MoW₂Al₆ (C222, orthorhombic) by AM05 -> DOS near EF (about ±0.2 eV) 0.715 states/eV per atom
Rh₃PtCu₄ (P2/m, monoclinic), on the lattice of Co3PtCu4 by DFT-r2SCAN -> DOS near EF (about ±0.2 eV) 0.745 states/eV per atom
Ir₃Si₄ (C2/m, monoclinic) by SevenNet-l3i5 (machine-learned potential) -> G_VRH 50.56 GPa, Hill-averaged Young's modulus 138.9 GPa, νH 0.373, isotropic aggregate VP 4.878 km/s, polycrystalline shear wave velocity 2.193 km/s, ΘD (elastic) 295.0 K
orthorhombic CdTiO₃ (Pnma, orthorhombic), -1.6% uniaxial strain along [001] by DFT-HSE06 -> absorption edge at α = 10 μm⁻¹ 4.084 eV, reflectivity at 589 nm 17.47 %, index of refraction at 589 nm 2.436, optical extinction coefficient at a wavelength of 589 nm 0.000, index of refraction at 193 nm 1.753, optical extinction coefficient at a wavelength of 193 nm 1.138
ordered Hg₀.₇₅Zn₀.₂₅S₀.₂₅Te₀.₇₅ (R3m, rhombohedral), +1.8% shear strain between [11-20] and [0001] by DFT-HSE06 -> calculated direct gap Eg,dir 0.505 eV, E_strain 0.399 meV/atom, τ 0.229 GPa
RbFeAlF₆ (Imma, orthorhombic) by PBE+U -> calculated gap between occupied and unoccupied bands at the sampled k-points (may overestimate the band gap, reported as 0 below 0.1 eV) 3.88 eV
MnW₃Co₈ (P4̄m2, tetragonal) by DFT-PBEsol -> net spin moment 0.58 Bohr magnetons per atom
Zr4CrC2N3 (I4mm) by DFT-HSE06 (remark: not the ground state) -> DOS near EF (about ±0.2 eV) 0.185 states/eV per atom, electron spin polarization in an energy window around EF -0.84 %, max. atomic spin moment ms 2.640 μ_B
RuZn₇ (Fm3̄m, cubic) by DFT-PBEsol -> DOS near EF (about ±0.2 eV) 0.479 states/eV per atom
NaLi₂LaP₂ (P3̄m1, trigonal) by vdW-DF2 -> hole eff. mass (directional harmonic avg.) 0.525 m_0
NbSn3SSe7 (P3m1) by HSE06+D3(BJ) -> calculated Eg 0.00 eV
Ti₄CN (I4̄m2, tetragonal) by DFT-r2SCAN -> volume 13.0 A^3/atom
PtNi₇ (P6̄m2, hexagonal), -1.2% biaxial strain in the (0001) plane by DFT-r2SCAN -> unit-cell parameter a 4.957 Å, c-axis length 4.175 Å, D_calc 11.33 g/cm³, nearest-neighbor distance averaged over all atoms 2.456 Å, d_min(Pt–first shell) 2.479 Å, longest center-to-vertex distance in the Pt coordination polyhedron 2.548 Å
Co₂AuCu₂In (P3m1, trigonal) by DFT (LDA) -> DOS near EF (about ±0.2 eV) 1.132 states/eV per atom, electron spin polarization in an energy window around EF -61.54 %, max. atomic spin moment ms 1.052 μ_B
Mo15Sn2Se19 (R-3c), -1% biaxial strain in the (0001) plane by PET-MAD-S 1.6 (machine-learned potential) (remark: without LO-TO splitting) -> top zone-centre optical mode 274 cm^-1
HfSn₂PtTe₈ (P2/m, monoclinic) by rev-vdW-DF2 (remark: doubtful: it relaxed to a cell whose proportions differ from the given one's by over 8%) -> formation energy from the elements -0.30 eV atom⁻¹